DFT results

crystal & symmetry & system & method & remark & surface energy σ [J m⁻²] \\
\hline
Co3Ag2Cu2 & I4mm & (100) surface, 5.3 Å film & BLYP & doubtful: it includes the strain energy of another functional's geometry & 1.0 \\
LaTaN2O & Pmc21, orthorhombic & (1 1 0) facet, 9.9 Å film & r²SCAN+D3(BJ) & - & 2.1 \\
Fr2TaOCl5 & I4mm, tetragonal & (1 0 0) facet, 3.5 Å film & r2SCAN & - & 0.1 \\
ZrNbW2N4 & P-6m2 & (11-20) surface, 7.3 Å film & PBEsol & - & 2.1 \\
Ta6Nb & R-3, rhombohedral & (10-10) facet, 10.6 Å film & PBEsol & - & 2.7 \\
Fe3CoPt4 & P4/mmm, tetragonal & (1 1 0) facet, 5.7 Å film & PET-OMat-S (machine-learned potential) & - & 2.2 \\
MgZn3O4 & I4/mmm & (100) surface, 6.4 Å film & PBEsol+D3(BJ) & doubtful: it includes the strain energy of another functional's geometry & 1.5 \\
Fe2CoAl & F-43m & (110) surface, 8.0 Å film & PBEsol & - & 2.6 \\
Pb3SnSe3Te & P4mm, tetragonal & (1 1 0) facet, 15.7 Å film & PBEsol & - & 0.3 \\
AuCu2Zn & I4/mmm, tetragonal & (1 0 0) facet, 3.8 Å film & HSE06 & doubtful: it includes the strain energy of another functional's geometry & 1.2 \\
YSeF & P63/mmc, hexagonal & (11-20) facet, 5.9 Å film & vdW-DF2 & doubtful: it includes the strain energy of another functional's geometry & 0.8 \\
VRu4Ge3 & I4/mmm, tetragonal & (1 0 0) facet, 6.3 Å film & PET-OMat-S (machine-learned potential) & - & 1.4 \\
CaLaPd4Ga2 & P-6m2, hexagonal & (11-20) facet, 6.5 Å film & PBEsol & - & 1.2 \\
K2Hg2AsSb & P3m1, trigonal & (11-20) facet, 9.3 Å film & PBEsol+D3(BJ) & doubtful: it includes the strain energy of another functional's geometry & 0.5 \\
La2RuFeSi4 & Amm2, orthorhombic & (0 1 0) facet, 8.4 Å film & PBEsol & - & 1.8 \\
YFe6Si6 & P6/mmm, hexagonal & (10-11) facet, 11.1 Å film & r2SCAN & - & 1.8 \\
Co2ZnAl3 & P4/mmm, tetragonal & (1 0 1) facet, 10.9 Å film & r²SCAN+rVV10 & - & 2.3 \\
WNi3 & I4/mmm, tetragonal & (1 0 0) facet, 8.9 Å film & HSE06 & doubtful: it includes the strain energy of another functional's geometry & 2.9 \\
HfMoO4 & I41/amd, tetragonal & (1 1 0) facet, 3.5 Å film & HSE06 & - & 1.1 \\
ZrPtGe & P63mc, hexagonal & (11-20) facet, 4.3 Å film & HSE06 & doubtful: it includes the strain energy of another functional's geometry & 1.8 \\
MoGe2 & P6222, hexagonal & (0001) facet, 6.7 Å film & HSE06 & doubtful: it includes the strain energy of another functional's geometry & 1.7 \\
CaLa2Cu2O6 & I4/mmm, tetragonal & (1 0 1) facet, 7.4 Å film & HSEsol & doubtful: it includes the strain energy of another functional's geometry & 1.1 \\
SrBiO2Br & P21/m, monoclinic & (0 1 0) facet, 4.2 Å film & HSE12 & doubtful: it includes the strain energy of another functional's geometry & 0.4 \\
PtPd2Ni4 & R3m, rhombohedral & (11-20) facet, 6.6 Å film & r²SCAN+rVV10 & doubtful: it includes the strain energy of another functional's geometry & 2.4 \\
Mg6Pd2Zn & P-3m1, trigonal & (11-20) facet, 9.2 Å film & r²SCAN+SOC & doubtful: it includes the strain energy of another functional's geometry & 0.9 \\
FeGaAl & I4mm, tetragonal & (1 0 0) facet, 12.1 Å film & SevenNet-l3i5 (machine-learned potential) & - & 1.7 \\
Pd5Se4 & P21/c, monoclinic & (0 1 0) facet, 9.2 Å film & optB88-vdW & doubtful: it includes the strain energy of another functional's geometry & 1.1 \\
SrInAlTe4 & P4/nbm & (100) surface, 8.2 Å film & r2SCAN & - & 0.2 \\
Sr2Cu2CoO2S2 & I4/mmm, tetragonal & (1 0 0) facet, 7.6 Å film & PBEsol & - & 0.9 \\
Co3CuAl4 & P4/mmm & (110) surface, 6.0 Å film & HSE06 & doubtful: it includes the strain energy of another functional's geometry & 2.2 \\
LaTiAlGe2 & I-4m2, tetragonal & (1 0 0) facet, 6.1 Å film & PET-OMat-S (machine-learned potential) & - & 1.3 \\
Hf2IrCo2 & P4/mbm, tetragonal & (1 0 1) facet, 9.1 Å film & PBEsol & - & 2.3 \\